Calculated properties

compound	functional	work function (WF) [eV]	E_ordering [meV]	separation work [J/m^2]
Ag(100)/MgO/NiO heterostructure at a strain of +1.5%	VASP (PBE+U)	3.79	42.0	0.367